Simulation summary

According to DFT (PBEsol), CdHgSSe in #156 (-2.4% biaxial strain in the (0001) plane, other dimensions held) has a strain energy of 13.13 meV atom⁻¹ and an average of the two in-plane principal stresses (tension taken as positive) of -3.274 GPa.
At the r2SCAN meta-GGA level, Hf3MgN4 in #139 (+2.25% uniaxial strain along [001], other dimensions held) (remark: doubtful) shows a strain energy of 8.051 meV atom⁻¹.
At the DFT (PBEsol) level, monoclinic aluminum niobate (+0.8% uniaxial strain along [010]) shows a strain energy of 0.578 meV atom⁻¹ and a σ_uniaxial (tensile > 0) of 2.215 GPa.
At the PET-OMat-S (machine-learned potential) level, Ni4PdTi in #216 (+2.4% uniaxial strain along [001], other dimensions held) shows a strain energy of 6.217 meV atom⁻¹ and a σ_uniaxial (tensile > 0) of 6.561 GPa.
According to PET-OMat-S (machine-learned potential), La6GeTe3S2 in C2/m (+2.4% uniaxial strain along [010], other dimensions held) has a strain energy of 5.026 meV atom⁻¹ and a σ_uniaxial (tensile > 0) of 2.136 GPa.
According to r2SCAN meta-GGA, FeMoV6 in #123 (+2.4% biaxial strain in the (001) plane, other dimensions held) (remark: doubtful) has a strain energy of 22.20 meV atom⁻¹.
At the AM05 level, rock-salt thallium chloride (+2% biaxial strain in the (110) plane, other dimensions held) shows a strain energy of 3.560 meV atom⁻¹ and an average of the two in-plane principal stresses (tension taken as positive) of 0.795 GPa.
According to PBEsol+D3, Cd2SSe in R-3m (+3% shear strain between [1-100] and [11-20]) has a strain energy of 2.063 meV atom⁻¹ and a τ of 1.124 GPa.